Q: What does harmonic transition-state theory on rev-vdW-DF2 give for the O-transfer step from adsorbed MoO2F2 to the Mo(321) surface, MoO2F2* → MoOF2* + O* (remark: this method missed its lab check on barriers; it probably has a faster way to split)?
A: The log10 of the forward rate coefficient in s⁻¹ at 200 °C is 8.9, the log10 of the forward rate coefficient in s⁻¹ at 300 °C is 9.7, the log10 of the forward rate coefficient in s⁻¹ at 400 °C is 10.2, the common logarithm of the rate constant of the back reaction in s⁻¹ per site, at 300 °C and unit coverages is 6.8 and the common logarithm of the reaction probability per molecule striking the surface from the gas at 300 °C is 0.0.

Task: estimate the harmonic transition-state theory on RPBE//rev-vdW-DF2 result for the dissociation of adsorbed NH3 into adsorbed NH2 and H on Ru(0001) with 1.3 preadsorbed Cp ligands per nm² (in-plane cell area 1.59 nm²).
Answer: log10 of the forward rate coefficient in s⁻¹ at 200 °C 1.3, log10 of the forward rate coefficient in s⁻¹ at 300 °C 3.3, log10 of the forward rate coefficient in s⁻¹ at 400 °C 4.8 and common logarithm of the rate constant of the back reaction in s⁻¹ per site, at 300 °C and unit coverages 2.1

Task: estimate the harmonic transition-state theory on r²SCAN+rVV10//rev-vdW-DF2 result for the reaction CFO* → CO* + F* on Rh(111) (remark: the same calculation in rev-vdW-DF2 missed its lab check on barriers; the saddle is mainly another motion than the bond's breaking; the slab's lower magnetic state isn't used).
Answer: log10 of the forward rate coefficient in s⁻¹ at 200 °C 9.8, log10 of the forward rate coefficient in s⁻¹ at 300 °C 10.4, log10 of the forward rate coefficient in s⁻¹ at 400 °C 10.9 and common logarithm of the rate constant of the back reaction in s⁻¹ per site, at 300 °C and unit coverages 1.5